{"compound": "niobium molybdenum vanadium sulfide Nb₂MoVS₈", "space_group": "No. 25", "system": "neutral antisite molybdenum on the niobium sublattice (Mo(Nb)) (site 1 of 2), 24-atom supercell", "method": "PBEsol+DMFT", "maximum dynamically screened moment of a d shell in the paramagnetic state [μ_B]": 0.738, "largest instantaneous d-shell moment m_inst [μ_B]": 1.891}